First-principles data

Within r²SCAN+rVV10, the (0001) face of S2 Ti1 in #166 (top layer S, then Ti, from the bulk band edges) is found to have an ionization potential of 6.1 eV. Within r2SCAN meta-GGA, the (001) face of Co1 Rh2 Sn1 in #139 (top layer a half-occupied layer of CoSn, then 2 Rh) is found to have a surface energy of 2.0 J/m2. The (001) surface of Ni2Si(P2O7)2 in C2/c (ending in O over O and P, from the bulk band edges) was studied in r²SCAN+U, where its electron affinity equals 5.2 eV. Within HSE06 hybrid DFT, Sr_Ag in Ag1 In1 Te4 Zn2 in #121 (remark: further charges may be stable) is found to have a transition level above valence band (+1/-1) of 1.51 eV and a transition level below conduction band (+1/-1) of 0.02 eV.